Simulation summary

a-In–Ga–Zn–O with cation ratio In:Ga:Zn = 2:1:2, In atom (neighbours O at 2.07, 2.12, 2.13, 2.15 and 2.21 Å; nearest metal Ga at 3.16 Å; 6.45 Å from the defect) at an O vacancy holding one H (charge 0; as H on metal; the missing O was bonded to 1 In, 1 Ga and 1 Zn; nearest metals Ga at 1.8 Å, Zn at 1.9 Å, In at 2.7 Å, Zn at 3.0 Å and Zn at 3.3 Å); r2SCAN (remark: a learned potential made the glass; it may ionize in a larger cell; this form is never the stable one in HSE06); local s spin magnetization inside the PAW sphere 0.005 electrons; np↑ − np↓ within the atomic PAW sphere 0.004 electrons; spin-up minus spin-down d occupation in the atom's PAW sphere 0.001 electrons